{"compound": "RhPdZnGa", "space_group": "P4mm", "system": "(110) surface, 10.7 Å film", "method": "r2SCAN meta-GGA", "mean nearest-neighbor separation [Å]": 2.547, "vertical distance between the film's topmost and bottommost nuclei [Å]": 8.946, "shortest interatomic distance d_min [Å]": 2.451}
{"compound": "scandium indium aluminum nitride (Sc₃InAl₄N₈)", "space_group": "Cm", "system": "neutral Al vacancy (site 2 of 4), 32-site supercell", "method": "DD-r²SCANH", "remark": "doubtful: the moment doesn't fit the electron count, so bands are partly filled on this k-mesh", "calculated largest eigenvalue gap in the neighborhood of the Fermi level [eV]": 0.957, "calculated HOMO-LUMO gap [eV]": 0.000, "net spin magnetic moment per cell [μB]": 1.5, "largest local magnetic moment (spin contribution) [μB]": 0.535}